Crystal; Space group; Case; Functional; Mean outward shift of the defect site's first shell of neighbours [Å]; Largest shift of a host atom [Å]
ilmenite-type MnSnO₃; -; neutral V_Sn center, 40-atom cell; DFT-PBE; 0.253; 0.400
TaWS₄; P6̄m2, hexagonal; neutral V_S center (next to 3 Ta), 24-atom cell; rev-vdW-DF2; 0.154; 0.329